Q: What does DFT (LDA) give for tetragonal Sc₄Ru₃Pd [#139] (remark: doubtful: it includes the strain energy of another functional's geometry)?
A: The heat of formation is -0.66 eV per atom.

Task: estimate the PET-OMat-S (machine-learned potential) result for tetragonal Fe₆GaCd [#123].
Answer: heat of formation 0.09 eV per atom

Q: What does DFT-r2SCAN give for orthorhombic TiCo₃CuAl [#38]?
A: The heat of formation is -0.24 eV per atom.

Q: What does DFT-PBEsol give for Pt6Zn3Al2Ga [Cmmm]?
A: The heat of formation is -0.72 eV per atom.

Task: estimate the PET-OMat-S (machine-learned potential) result for tetragonal Ti₂MoGa₂ [#127].
Answer: heat of formation -0.34 eV per atom

Task: estimate the PET-OMAD-S (machine-learned potential) result for cubic CdAg₃ [#221].
Answer: heat of formation -0.06 eV per atom

Q: What does DFT-HSE06 give for orthorhombic Ti₆TeS [#38] (Amm2 ordering, 67% unlike pairs) (remark: doubtful: it includes the strain energy of another functional's geometry)?
A: The heat of formation is -0.61 eV per atom.

Q: What does PET-MAD-S 1.6 (machine-learned potential) give for tetragonal LiPt₄PdSb [#123]?
A: The heat of formation is -0.36 eV per atom.

Task: estimate the LAK result for rhombohedral Zr₂NbB₆ [#166] (remark: doubtful: it includes the strain energy of another functional's geometry).
Answer: heat of formation -0.93 eV per atom

Task: estimate the DFT-HSE06 result for hexagonal Mg₃Y₃PtCuAl [#174] (remark: doubtful: it includes the strain energy of another functional's geometry).
Answer: heat of formation -0.57 eV per atom

Task: estimate the PET-OMat-S (machine-learned potential) result for monoclinic Fe₃Se₄ [#12].
Answer: heat of formation -0.22 eV per atom
As measured, it has a formation enthalpy of -50.7 kcal/mol (298 K).

Q: What does SCAN give for tetragonal Hf₂Ir₂Co₂GaAl [#115] (remark: doubtful: it includes the strain energy of another functional's geometry)?
A: The heat of formation is -0.93 eV per atom.

Task: estimate the DFT-HSE06 result for monoclinic C₁₈H₁₉I₂FeN₆O₃S₂ [#9] (remark: doubtful: it includes the strain energy of another functional's geometry).
Answer: heat of formation -0.14 eV per atom

Q: What does HSE06+D3(BJ) give for HfPt2Se3Te3 [P31m] (remark: doubtful: it includes the strain energy of another functional's geometry)?
A: The heat of formation is -0.60 eV per atom.

Q: What does DFT-r2SCAN give for orthorhombic SrCuSi₂ [#63]?
A: The heat of formation is -0.38 eV per atom.

Q: What does r2SCAN+rVV10 give for trigonal GeWS₂Se₂ [#164]?
A: The heat of formation is -0.34 eV per atom.